ZrNb3N4 (space group P-6m2), B substituting for N (next to 6 Nb), 1 in 16
functional: DFT (r2SCAN)
mean density of states in a window of roughly ±0.4 eV centred on EF: 0.323 states/eV per atom

AlCu2Pt (space group I-4m2, tetragonal), (100)-oriented surface, 7.5 Å film
functional: v2-sregTM
mean density of states in a window of roughly ±0.2 eV centred on EF: 0.378 states/eV per atom

MoTiW2Si4 (space group Pmm2, orthorhombic), arsenic-on-silicon substitution (As_Si) (next to 4 Mo, 6 Si and 2 W), 1 in 16
functional: DFT (PBEsol)
mean density of states in a window of roughly ±0.4 eV centred on EF: 0.535 states/eV per atom

Zr3Nb2N5 (space group C2/m), (110) surface, 12.0 Å film
functional: DFT (r2SCAN)
computed bandgap: 0.00 eV